Computed values

According to WC, monoclinic Co4P4TeSe3 (Pc, monoclinic) (remark: doubtful: it includes the strain energy of another functional's geometry) has a formation enthalpy of -0.44 eV atom⁻¹.
At the hybrid DFT (HSE06) level, orthorhombic BaNCOI (001) (Pnma, orthorhombic) (11.8 Å film) shows a surface energy γ of 0.27 J m-2.
According to TM, the point defect Ir_{Si} in β-cristobalite silica (I-42d, tetragonal) (1 in 16) has a total magnetic moment per cell of 2.999 Bohr magnetons and a largest local spin magnetic moment μ_spin of 1.834 Bohr magnetons.
According to AM05, the neutral point defect V_{Y} in a sheet of YFBr2 (36-atom cell) has an electron affinity (EA) of 6.26 eV.
According to MGGAC, tetragonal NbMo8 (I4/mmm, tetragonal) has a DOS within ~0.2 eV of EF of 0.509 states/eV per atom.
According to BEEF-vdW, the point defect Rb_{Ba} (5-fold site) in hexagonal Ba5Al6 (P-6m2, hexagonal) (1 in 15) (remark: doubtful: it includes the strain energy of another functional's geometry) has a ΔE_sub of 1.11 eV.
According to PET-OMAD-S (machine-learned potential), orthorhombic LaAu2 (Imma, orthorhombic) (remark: doubtful: it relaxed to a cell whose proportions differ from the given one's by over 8%) has an atomic volume of 22.8 Å3/atom.
At the hybrid DFT (HSE06) level, monoclinic Lu3ScC3 (Cc, monoclinic) shows an atomic volume of 15.3 Å3/atom.
At the DFT (LDA) level, hexagonal CoGa2Al6 (10-10) (P-62m, hexagonal) (17.8 Å film) shows a DOS within ~0.2 eV of EF of 0.329 states/eV per atom.
According to DFT (r2SCAN), hexagonal La3MnInS7 (P6_3, hexagonal) (remark: not the ground state) has a Debye temperature from elastic constants of 282.0 K.
According to HSE06+D3(BJ), the point defect Pb_{Bi} (site 2 of 3) in monoclinic Bi3SbSe3Te3 (Cm, monoclinic) (1 in 9) has a calculated largest eigenvalue gap in the neighborhood of the Fermi level of 0.539 eV and a calculated highest occupied to lowest unoccupied eigenvalue gap of 0.000 eV.
According to DFT (r2SCAN), monoclinic Nb2RuTe4 (C2/m, monoclinic) has a formation enthalpy of -0.40 eV atom⁻¹.